Simulation summary

8-formula-unit perovskite BaZrO3 cell containing 1 Sc and 1 Ta in place of Zr atoms, lowest-energy configuration found, zero stress, space group P2/m, pseudocubic axes with a ≤ b ≤ c / DFT-PBEsol (remark: the same calculation in r2SCAN+rVV10 missed its lab check; its symmetry isn't settled) / soft-mode frequency along a: 101 cm-1 / soft-mode frequency along b: 106 cm-1 / soft-mode frequency along c: 108 cm-1 / soft-mode share of the ionic permittivity along a: 0.11 / soft-mode share of the ionic permittivity along b: 0.49 / soft-mode share of the ionic permittivity along c: 0.36